DFT results

Co4Ni5 in I4/mmm was studied in DFT-LDA (remark: doubtful: it includes the strain energy of another functional's geometry), where its heat of formation equals 0.01 eV per atom. Within HSE, W₃MoSi₂C₆ in P3m1, No. 156 is found to have a heat of formation of 0.44 eV per atom.